DFT results

Crystal & Space group & Case & Theory & Remark & Result & measured \\
\hline
BaMoO3 & R-3m, rhombohedral & - & OFR2 & - & DOS near EF (about ±0.4 eV) 0.406 states/eV per atom & - \\
Zr4NbZn5 & P4/mmm, tetragonal & - & GGA-PBEsol & doubtful: the cell is unstable against strain in DFT & second-order elastic constant C11 105.4 GPa; second-order elastic constant C12 154.6 GPa; second-order elastic constant C13 110.2 GPa; second-order elastic constant C33 149.2 GPa; second-order elastic constant C44 66.89 GPa & - \\
AcZnPO & P4/nmm & - & GGA-PBEsol & - & hole effective mass (harmonic mean over directions) 0.359 m₀; polycrystalline shear modulus in the Voigt-Reuss-Hill approximation 44.17 GPa; E_VRH 111.2 GPa; second-order elastic constant C11 164.1 GPa; second-order elastic constant C12 42.48 GPa & - \\
TaVN & P3m1 & Bi substituting for Ta, 1 in 9 & MVS & - & DOS near EF (about ±0.4 eV) 0.607 states/eV per atom & - \\
ThFe2Si2 & I4/mmm & neutral Si vacancy, 25-atom cell, from the pure elements & SevenNet-l3i5 (machine-learned potential) & - & ΔEf 3.2 eV & - \\
Pb3Sn3TeSe5 & Cm, monoclinic & - & GGA-PBEsol & - & mean interatomic distance between tellurium and its 6 nearest neighbouring atoms 3.121 Å; mean interatomic distance between selenium and its 6 nearest neighbouring atoms 3.026 Å & - \\
PtCu3 & I4/mmm, tetragonal & (100) surface, 3.7 Å thin film & r2SCAN+SOC & - & work function 4.9 eV & - \\
YbFe2Ge2 & I4/mmm & (100) surface, 7.7 Å film & GGA-PBEsol & - & maximum spin magnetic moment on a single atom 1.893 μB & - \\
Ba4PdAg3 & Pmm2, orthorhombic & Au-for-Pd substitution, on 1 of 4 sublattice sites & HSE & - & DOS near EF (about ±0.4 eV) 0.604 states/eV per atom & - \\
V4GaGeC2 & P-6m2 & (11-20) surface, 7.3 Å film & HSE12 & - & calculated bandgap 0.0 eV & - \\
HfZr2Rh2NiAl3 & Amm2, orthorhombic & (010) surface, 6.1 Å thin film & vdW-DF3-opt1 & doubtful: it includes the strain energy of another functional's geometry & surface energy γ 2.2 J/m² & - \\
Hg2SiTe4 & I-42m & - & TM & doubtful & hole effective mass (harmonic mean over directions) 0.207 m₀ & - \\
Ti2Si3Ge & C2 & - & GGA-PBEsol & - & ΔHf -0.6 eV atom⁻¹ & - \\
MnBiAsO5 & P-1, triclinic & Ni-for-Mn substitution, on 1 of 4 sublattice sites & HSE & - & substitution energy 1.2 eV & - \\
Sr4SnP & P4/mmm, tetragonal & (101) surface, 8.7 Å thin film & GGA-PBEsol & - & surface energy γ 0.4 J/m² & - \\
Zr3CoAl3Sn2 & P-62m & (10-10) surface, 6.0 Å film & HSE & doubtful: it includes the strain energy of another functional's geometry & surface energy γ 1.2 J/m² & - \\
TiAu2Zn2 & Cmcm, orthorhombic & - & HSE & - & DOS near EF (about ±0.2 eV) 0.314 states/eV per atom & - \\
cubic BaFeO3 & - & Al-for-Fe substitution, on 1 of 7 sublattice sites & HSE & - & DOS near EF (about ±0.4 eV) 0.156 states/eV per atom; spin polarisation in the vicinity of the Fermi level 8.49 %; net μ_spin per cell 23 μB; maximum spin magnetic moment on a single atom 3.458 μB & - \\
Ag2IrBr6 & R-3, rhombohedral & - & r2SCAN+D3(BJ) & - & DOS near EF (about ±0.4 eV) 0.804 states/eV per atom & - \\
Mg4ScZn5 & P4/mmm, tetragonal & neutral Zn monovacancy (site 2 of 3), 40-site supercell, all Δμ = 0 relative to the elemental phases & r²SCAN & - & ΔEf 1.1 eV & - \\
ZrSn2S6 & P-31m & sheet, 3 layers & HSE06+D3 & - & mean nearest-neighbour distance 2.558 Å; vertical height h between the lowest and highest atoms 15.24 Å; average layer spacing d_avg 6.168 Å & - \\
Ti3NSe & Cmcm & Te substituting for Se, 1 in 6 & GGA-PBEsol & - & substitution energy 1.5 eV & - \\
chalcopyrite ZnSnAs2 & - & vanadium-for-Zn substitution, on 1 of 8 sublattice sites & HSE & doubtful: the moment doesn't fit the electron count, so bands are partly filled on this k-mesh & calculated largest gap near EF 0.478 eV; calculated energy separation between the highest filled and lowest empty states 0.000 eV; net μ_spin per cell 2.75 μB; maximum spin magnetic moment on a single atom 2.395 μB & undoped ZnSnAs2 (I-42d): band gap = 0.7 eV \\
CsRb3RhO4 & Cm, monoclinic & - & MACE-MPA-0 (machine-learned potential) & - & bulk modulus K 25 GPa & - \\
Mg7In & Fm-3m, cubic & Pb-for-In substitution, on 1 of 8 sublattice sites & r2SCAN+SOC & doubtful: it includes the strain energy of another functional's geometry & substitution energy 0.1 eV & - \\
SrMg5P4 & P-3m1, trigonal & (11-20) surface, 4.2 Å thin film & HISS & doubtful: it includes the strain energy of another functional's geometry & surface energy γ 0.8 J/m² & - \\
ordered PtS0.2Se1.8 & P3m1, trigonal & - & HSE06+D3(BJ) & - & DOS near EF (about ±0.4 eV) 0.129 states/eV per atom & - \\
NaSr3TaO6 & R-3c, rhombohedral & neutral Ta on the Na site, calculated in a cell of 44 atoms & TASK & - & net μ_spin per cell 1.994 μB; maximum spin magnetic moment on a single atom 1.200 μB & - \\
NiSeO3 & Pnma & neutral Se vacancy, 40-atom cell & HSE & not the ground state & calculated largest gap near EF 1.579 eV; calculated energy separation between the highest filled and lowest empty states 1.579 eV; net μ_spin per cell 20 μB; maximum spin magnetic moment on a single atom 1.802 μB & - \\
InGa2TeSe2 & Cm, monoclinic & nanosheet, 2-layer & HSE06+D3(BJ) & - & calculated bandgap 1.8 eV & - \\
V8AlGe2 & C2/m, monoclinic & (001) surface, 11.2 Å thin film & r²SCAN & doubtful & DOS near EF (about ±0.2 eV) 0.635 states/eV per atom; maximum spin magnetic moment on a single atom 2.373 μB & - \\
IrPt4Ni5 & P4/mmm, tetragonal & Pd-for-Pt substitution (site 2 of 2), 25% Pd-doped & GGA-PBEsol & - & DOS near EF (about ±0.4 eV) 1.529 states/eV per atom; spin polarisation in the vicinity of the Fermi level -20.08 %; net μ_spin per cell 2.644 μB; maximum spin magnetic moment on a single atom 0.662 μB & - \\